{"formula": "TiMoCo intermetallic", "sg": "Ima2", "xc": "r2SCAN+rVV10", "calculated band gap [eV]": 0.0}
{"formula": "hexagonal Li₃P", "sg": "P6₃/mmc", "case": "+1% (112̄0) biaxial strain", "xc": "DFT-HSE06", "calculated band gap [eV]": 1.4}
{"formula": "GeSi₆C₇", "sg": "R3m", "case": "under uniaxial strain of +1% in the [112̄0] direction, other dimensions fixed", "xc": "HSE06+D3(BJ)", "calculated band gap [eV]": 2.5}
{"formula": "WC-type TaN", "experiment": "TaN (ε, hexagonal, P-62m): band gap = 0 eV (a metal, no gap)", "xc": "MS2", "calculated band gap [eV]": 0.0}